Q: What does r2SCAN shifted to the HSE06 gap with spin–orbit coupling give for Bi2SnS4 [C2/m]?
A: The n (λ = 589 nm, E nearly ⊥ bc) is 3.63, the refractive index at 589 nm for light polarized along b is 4.10 and the RI at 589 nm (8° from the c axis) is 4.21.

Q: What does r2SCAN shifted to the HSE06 gap give for Na4TcN3 [Cc]?
A: The RI at 589 nm (5° from the c axis) is 2.06, the refractive index at 589 nm for light polarized along b is 2.25 and the n (λ = 589 nm, E nearly ⊥ bc) is 2.29.

Q: What does r2SCAN+U shifted to the HSE06 gap give for NiPO4 [Pna21]?
A: The index of refraction for a-polarized light (589 nm) is 2.02, the refractive index at 589 nm for light polarized along b is 1.98 and the refractive index at 589 nm for light polarized along c is 1.98.

Task: estimate the r2SCAN+U+rVV10 shifted to the HSE06 gap result for Pb2WF8 [P-1].
Answer: refractive index for 589 nm light polarised at an angle of 47° to the b-axis 1.86, refractive index for 589 nm light polarised at an angle of 43° to the b-axis 1.88 and index of refraction at 589 nm along a principal axis tilted 37° from a 1.90

Q: What does r2SCAN shifted to the HSE06 gap give for Ta2BaO6 [P4/mmm]?
A: The refractive index perpendicular to the c axis at 589 nm is 2.19 and the refractive index at 589 nm for light polarized along c is 2.16.

Q: What does r2SCAN+U+rVV10 shifted to the HSE06 gap give for MnAgKBr6 [P312]?
A: The refractive index perpendicular to the c axis at 589 nm is 1.90 and the refractive index at 589 nm for light polarized along c is 1.49.

Task: estimate the r2SCAN+rVV10 shifted to the HSE06 gap result for PuI3 [Cmcm].
Answer: index of refraction for a-polarized light (589 nm) 2.74, refractive index at 589 nm for light polarized along b 2.37 and refractive index at 589 nm for light polarized along c 2.70

Task: estimate the r2SCAN+rVV10 shifted to the HSE06 gap result for C10H14S2 [C2/c].
Answer: RI at 589 nm (32° from the c axis) 1.69, index of refraction at 589 nm along a principal axis tilted 12° from a 1.82 and refractive index at 589 nm for light polarized along b 1.90

Task: estimate the r2SCAN shifted to the HSE06 gap result for LiAgCaCl4 [Imma].
Answer: index of refraction for a-polarized light (589 nm) 1.73, refractive index at 589 nm for light polarized along b 1.77 and refractive index at 589 nm for light polarized along c 1.75

Q: What does r2SCAN shifted to the HSE06 gap give for TiSr2O4 [P21/c]?
A: The RI at 589 nm (4° from the c axis) is 1.87, the n (λ = 589 nm, E nearly ⊥ bc) is 1.90 and the refractive index at 589 nm for light polarized along b is 1.92.

Q: What does r2SCAN+rVV10 shifted to the HSE06 gap give for TlSbP2S6 [P21]?
A: The refractive index at 589 nm for light polarized along b is 2.76, the index of refraction at 589 nm along a principal axis tilted 20° from a is 2.88 and the RI at 589 nm (21° from the c axis) is 3.07.

Q: What does r2SCAN+rVV10 shifted to the HSE06 gap give for C16H12ClN3S [P-1]?
A: The refractive index for 589 nm light polarised at an angle of 42° to the b-axis is 1.60, the index of refraction at 589 nm along a principal axis tilted 15° from a is 2.01 and the RI at 589 nm (31° from the c axis) is 2.74.

Q: What does r2SCAN+rVV10 shifted to the HSE06 gap give for MoW2Te2Se4 [P-6m2]?
A: The refractive index perpendicular to the c axis at 589 nm is 4.28 and the refractive index at 589 nm for light polarized along c is 3.45.

Q: What does r2SCAN shifted to the HSE06 gap give for La2Hf2O7 [Cmc21]?
A: The index of refraction for a-polarized light (589 nm) is 2.05, the refractive index at 589 nm for light polarized along b is 2.03 and the refractive index at 589 nm for light polarized along c is 2.03.

Task: estimate the r2SCAN shifted to the HSE06 gap with spin–orbit coupling result for W3Te2Se4 [P-6m2].
Answer: refractive index perpendicular to the c axis at 589 nm 4.51 and refractive index at 589 nm for light polarized along c 3.40

Task: estimate the r2SCAN+rVV10 shifted to the HSE06 gap result for Rb2LiAlSb2 [Ibam].
Answer: index of refraction for a-polarized light (589 nm) 3.40, refractive index at 589 nm for light polarized along b 3.10 and refractive index at 589 nm for light polarized along c 3.52